First-principles data

At the r²SCAN+rVV10 level, a surface Co atom (bonded to 9 Co, and to Ge of the adsorbate; level with the adsorbate-free surface's top heavy atom; one of 2 alike) beside reacted GeCl4 (split into Ge (on Co) and 4 × Cl (on Co)) on clean (0001) surface of cobalt (coverage 1.19 per nm²) (remark: other products may be lower) shows a shortest Co-Co bond distance of 2.37 angstrom, a maximum Co–Co bond length of 2.54 angstrom and a length of the Co-Ge bond to the adsorbed species of 2.35 angstrom.